With GGA-PBEsol, we obtain for NbW2Mo (Immm) a mean atomic volume of 16 A^3/atom.